Li2GaAlO4 [R-3m] by r2SCAN meta-GGA → formation energy per atom -2.56 eV/atom
RhPdAuIn2(001) surface [Amm2] by r2SCAN meta-GGA → r2SCAN E_ads(H2, molecular) -0.29 eV